{"formula": "SrCuCrTe3", "sg": "P2_1/m", "xc": "r2SCAN+rVV10", "⟨V_Bader⟩(Sr) [Å^3]": 19.9, "⟨V_Bader⟩(Cu) [Å^3]": 14.6, "⟨V_Bader⟩(Cr) [Å^3]": 12.4, "⟨V_Bader⟩(Te) [Å^3]": 37.4}
{"formula": "Sc4RhBi", "sg": "P21/m", "xc": "DFT-r2SCAN", "⟨V_Bader⟩(Sc) [Å^3]": 14.9, "⟨V_Bader⟩(Rh) [Å^3]": 32.9, "⟨V_Bader⟩(Bi) [Å^3]": 41.3}
{"formula": "CuAuSe2S2", "sg": "P2_1/m", "xc": "DFT-r2SCAN", "⟨V_Bader⟩(Cu) [Å^3]": 13.7, "⟨V_Bader⟩(Au) [Å^3]": 21.9, "⟨V_Bader⟩(Se) [Å^3]": 23.2, "⟨V_Bader⟩(S) [Å^3]": 21.9}
{"formula": "ScMnPdPt", "sg": "F-43m", "xc": "DFT-r2SCAN", "⟨V_Bader⟩(Sc) [Å^3]": 9.8, "⟨V_Bader⟩(Mn) [Å^3]": 11.9, "⟨V_Bader⟩(Pd) [Å^3]": 19.8, "⟨V_Bader⟩(Pt) [Å^3]": 23.9}
{"formula": "LaHfGe", "sg": "I4/mmm", "xc": "DFT-r2SCAN", "⟨V_Bader⟩(La) [Å^3]": 26.8, "⟨V_Bader⟩(Hf) [Å^3]": 19.7, "⟨V_Bader⟩(Ge) [Å^3]": 30.3}
{"formula": "YSbBr6", "sg": "C2", "xc": "r2SCAN+rVV10", "⟨V_Bader⟩(Y) [Å^3]": 14.7, "⟨V_Bader⟩(Sb) [Å^3]": 20.1, "⟨V_Bader⟩(Br) [Å^3]": 39.1}
{"formula": "Sc2Hf3Al", "sg": "Cmmm", "xc": "DFT-r2SCAN", "⟨V_Bader⟩(Sc) [Å^3]": 13.0, "⟨V_Bader⟩(Hf) [Å^3]": 25.5, "⟨V_Bader⟩(Al) [Å^3]": 25.6}
{"formula": "magnesium boron nitride", "sg": "P4/mmm", "xc": "DFT-r2SCAN", "⟨V_Bader⟩(Mg) [Å^3]": 5.1, "⟨V_Bader⟩(B) [Å^3]": 3.0, "⟨V_Bader⟩(N) [Å^3]": 18.8}
{"formula": "AgIn5O8", "sg": "F-43m", "xc": "DFT-r2SCAN", "⟨V_Bader⟩(Ag) [Å^3]": 20.6, "⟨V_Bader⟩(In) [Å^3]": 12.7, "⟨V_Bader⟩(O) [Å^3]": 13.8}
{"formula": "SrHfF6", "sg": "P2_1/c", "xc": "DFT-r2SCAN", "⟨V_Bader⟩(Sr) [Å^3]": 17.3, "⟨V_Bader⟩(Hf) [Å^3]": 9.4, "⟨V_Bader⟩(F) [Å^3]": 15.9}
{"formula": "Sc4NCl6", "sg": "Pbam", "xc": "DFT-r2SCAN", "⟨V_Bader⟩(Sc) [Å^3]": 10.4, "⟨V_Bader⟩(N) [Å^3]": 16.2, "⟨V_Bader⟩(Cl) [Å^3]": 27.8}
{"formula": "iron tetraphosphide", "sg": "C2/c", "xc": "DFT-r2SCAN", "⟨V_Bader⟩(Fe) [Å^3]": 10.2, "⟨V_Bader⟩(P) [Å^3]": 15.6}
{"formula": "CsMo3Br3Cl4", "sg": "P-31c", "xc": "r2SCAN+U+rVV10", "⟨V_Bader⟩(Cs) [Å^3]": 39.2, "⟨V_Bader⟩(Mo) [Å^3]": 13.3, "⟨V_Bader⟩(Br) [Å^3]": 39.4, "⟨V_Bader⟩(Cl) [Å^3]": 27.0}
{"formula": "DyAu2Si2", "sg": "I4/mmm", "xc": "DFT-r2SCAN", "⟨V_Bader⟩(Dy) [Å^3]": 16.9, "⟨V_Bader⟩(Au) [Å^3]": 21.6, "⟨V_Bader⟩(Si) [Å^3]": 15.6}
{"formula": "AgMgAlF6", "sg": "P-31c", "xc": "DFT-r2SCAN", "⟨V_Bader⟩(Ag) [Å^3]": 20.3, "⟨V_Bader⟩(Mg) [Å^3]": 4.5, "⟨V_Bader⟩(Al) [Å^3]": 3.0, "⟨V_Bader⟩(F) [Å^3]": 14.6}
{"formula": "MgZrRh", "sg": "Pnma", "xc": "DFT-r2SCAN", "⟨V_Bader⟩(Mg) [Å^3]": 6.3, "⟨V_Bader⟩(Zr) [Å^3]": 15.9, "⟨V_Bader⟩(Rh) [Å^3]": 32.3}